Calculated properties

Within GGA-PBEsol, As<sub>2</sub>Ga<sub>2</sub>ScTa (F222) is found to have a largest Ta–ligand distance in the first coordination shell of 2.933 Å.
HLuO<sub>2</sub> (Pmn2<sub>1</sub>) was studied in MACE-MPA-0 (machine-learned potential), where its cell volume per atom equals 10.8 Å³ per atom.
BrI<sub>2</sub>PbRb (Pmmm) (pressure: 4 GPa) was studied in PBE+D3(BJ), where its calculated energy gap equals 1.17 eV.
titanium monosilicide (TiSi) (Cmmm) (ε_[001] = -3.6%, uniaxial) was studied in WC, where its electronic DOS in a window of about ±0.2 eV centered on the Fermi energy equals 0.600 states/eV per atom and its ⟨v<sub>F</sub>⟩ equals 4.438 10⁵ m/s.